Computed values

We ran RPBE//rev-vdW-DF2 on the NH₂ + O → NH + OH reaction with all species adsorbed on Si/Ti-terminated Ti₅Si₃(0001) (remark: the program warned about an electronic state; an adsorbed atom has sunk below the surface; a much lower path may exist) and found that its reaction barrier referenced to the separately adsorbed reactants is 2.20 eV. When the reaction TiCl4* + SiI3* → TiCl3* + SiClI3* on Si/Ti-terminated C54-TiSi2(131) (axes a < b < c) is calculated with rev-vdW-DF2 (remark: this method missed its lab check; the saddle has no imaginary mode on a rigid slab; close to its periodic image, so may depend on the cell's size; a much lower path may exist; a reactant or product has no intact minimum; further bonds break past the saddle), the reaction barrier referenced to the separately adsorbed reactants is 1.56 eV. We ran rev-vdW-DF2 on the reaction Hf(CH3O)(MeCp)2(CH3)* + H* → Hf(MeCp)2(CH3)* + CH3OH* on Hf/N-terminated HfN(100) (remark: this method missed its lab check; the barrier may be far too high, as the path may not begin at the reactant's lowest pose) and found that its reaction barrier referenced to the separately adsorbed reactants is 2.64 eV. We ran RPBE//rev-vdW-DF2 on the reaction Ir(MeCp)(cod)* + O* → Ir(cyclo[CH2CH2CHCHCH2CHCHCH])(MeCp)* + OH* on Ir(100) (cod: 1,5-cyclooctadiene) and found that its reaction barrier referenced to the separately adsorbed reactants is 1.24 eV. We ran rev-vdW-DF2 on the reaction cyclo[CH(O)CHCHCH2CHCH]* + O* → cyclo[CH(O)CHCHCHCHCH]* + OH* on Rh(100) (remark: this method missed its lab check) and found that its reaction barrier referenced to the separately adsorbed reactants is 1.00 eV. When the elementary step CH₂C(O)CCHCHC* + O* → CHC(O)CCHCHC* + OH* on Pt(111) is calculated with rev-vdW-DF2 (remark: this method missed its lab check), the reaction barrier referenced to the separately adsorbed reactants is 1.25 eV. We ran r2SCAN+rVV10//rev-vdW-DF2 on the reaction SiN(CH₃)₂* + H* → HN(CH₃)₂* + Si* on Co/Si-terminated CoSi₂(110) (remark: the same calculation in rev-vdW-DF2 missed its lab check; the saddle is only one stage's, and another may be higher; DFT didn't follow the whole path) and found that its reaction barrier referenced to the separately adsorbed reactants is 1.54 eV. We ran rev-vdW-DF2 on the reaction Ru(CH2CHCHCH2)(PhEt)* + O* → Ru(CH2CHCCH2)(PhEt)* + OH* on Ru(10-15) precovered with 5.9 O per nm² (1.69 nm² cell, PhEt: ethylbenzene) (remark: this method missed its lab check on clean surfaces' barriers; the layer rearranges into a higher form than its reference, and a lower one may exist; the search may have missed a lower arrangement of the layer) and found that its reaction barrier referenced to the separately adsorbed reactants is 1.73 eV. We ran rev-vdW-DF2 on the reaction HI* + O* → OH* + I* on Si-terminated ZrSi2(021) (axes c < a < b) (remark: this method missed its lab check) and found that its reaction barrier referenced to the separately adsorbed reactants is 0.25 eV. When the reaction SiN(CH3)2* + H* → HN(CH3)2* + Si* on Sc/Si-terminated ScSi(010) (axes c < a < b) is calculated with optB88-vdW//rev-vdW-DF2 (remark: the same calculation in rev-vdW-DF2 missed its lab check; a lower path, on which other bonds change too, may exist), the reaction barrier referenced to the separately adsorbed reactants is 1.95 eV. We ran rev-vdW-DF2 on the reaction WH2Cp2* + H* → WH2(Cp)* + CpH* on W(110) (remark: this method missed its lab check; an adsorbate's ring lies on the surface, and has nearly left its metal; the saddle is only one stage's, and another may be higher; the barrier may be far too high, as the path may not begin at the reactant's lowest pose; DFT didn't follow the whole path) and found that its reaction barrier referenced to the separately adsorbed reactants is 1.37 eV. When the reaction MoH2Cp2* + H* → MoH2(Cp)* + CpH* on Mo(110) is calculated with optB88-vdW//rev-vdW-DF2 (remark: the same calculation in rev-vdW-DF2 missed its lab check; an adsorbate's ring lies on the surface, and has nearly left its metal; the saddle is only one stage's, and another may be higher; the barrier may be far too high, as the path may not begin at the reactant's lowest pose; DFT didn't follow the whole path), the reaction barrier referenced to the separately adsorbed reactants is 1.01 eV.